Computed values

Task: estimate the transition-state theory on HSE06-D3(BJ)//r²SCAN+rVV10 result for the reaction N-H* + Hf(OiPr)4 → N-Hf(OiPr)3* + iPrOH (Hf(OiPr)4 = tetraisopropoxohafnium) at a full inhibitor layer of acetic acid (bound by AcOH + NH2* → C2H3O2* + NH3; 4.3 per nm²), less one molecule per cell, on amorphous Si3N4 with 4.3 NH2 and 4.3 NH per nm² (1.16 nm² cell, gas at 10 Pa) (remark: not checked against measurements; crowded by its periodic images; its edge-sharing tetrahedra may be unusually reactive; one patch of a glass that a learned potential made; the slab has a lower form; with estimated vibrations).
Answer: Arrhenius E_a of the reaction from the adsorbed state at 250 °C 1.21 eV and log10 of the rate constant from the adsorbed state in s⁻¹ at 250 °C 1.4

Q: What does transition-state theory on r²SCAN+rVV10 give for the reaction RuCp2 → C10H9Ru* + H* (by C-H scission, with the H going to the surface's N; RuCp2 = bis(cyclopentadienyl)ruthenium) at a full inhibitor layer of pyridine (bound by pyridine → C5H4N* + ½ H2; 4.5 per nm²), less one molecule per cell, on clean (100) surface of TiN (1.78 nm² slab cell, gas phase at 10 Pa) (remark: not checked against measurements; a higher saddle may lie on the way; an unconfirmed saddle; other bonds change too; the inhibitors move aside, over an unknown barrier; with estimated vibrations)?
A: The Arrhenius E_a of the reaction from the adsorbed state at 250 °C is 1.92 eV, the log10 of the prefactor of the reaction from the adsorbed state in s⁻¹ at 250 °C is 12.8, the log10 of the rate constant from the adsorbed state in s⁻¹ at 250 °C is -5.7, the log10 k_r (reverse reaction, k_r in s⁻¹) at 250 °C is 10.6 and the log10 of the one-way (forward) rate per site in s⁻¹ at 250 °C, with no reverse reaction is -13.1.

Q: What does transition-state theory on optB88-vdW//r²SCAN+rVV10 give for the reaction [C4H10O3P]* + HfCl4 → Cl* + [C4H10O3P]HfCl3* at a full inhibitor layer of butylphosphonic acid (bound by BuPO3H2 → PC4H10O3* + ½ H2; 5.4 per nm²) on bare copper(111) (1.48 nm² slab cell, gas phase at 10 Pa) (remark: not checked against measurements; a higher saddle may lie on the way; an inhibitor lifts off the surface, over an unknown barrier; from a constrained structure, not a true saddle; includes a rearrangement of the surface; the top may be a constrained point on the way into the layer; with estimated vibrations)?
A: The Arrhenius E_a of the reaction from the adsorbed state at 250 °C is 0.97 eV, the log10 of the rate constant from the adsorbed state in s⁻¹ at 250 °C is 3.4, the log10 k_r (reverse reaction, k_r in s⁻¹) at 250 °C is 7.2 and the log10 of the one-way (forward) rate per site in s⁻¹ at 250 °C, with no reverse reaction is -5.9.

Task: estimate the transition-state theory on optB88-vdW//r²SCAN+rVV10 result for the reaction [C2H5O]* + MoO2Cl2 → Cl* + [C2H5O]MoO2Cl at a full inhibitor layer of ethanol (bound by EtOH + OH* → C2H5O* + H2O; 5.4 per nm²) on a-Al2O3 slab with 7.2 surface OH per nm² (1.11 nm² slab cell, gas phase at 10 Pa) (remark: not checked against measurements; an unconfirmed saddle; one patch of a glass that a learned potential made; the slab has a lower form; with estimated vibrations).
Answer: Arrhenius E_a of the reaction from the adsorbed state at 400 °C 0.32 eV, log10 of the rate constant from the adsorbed state in s⁻¹ at 400 °C 10.8, log10 k_r (reverse reaction, k_r in s⁻¹) at 400 °C 11.3 and log10 γ (γ = reaction probability per collision) at 400 °C -0.7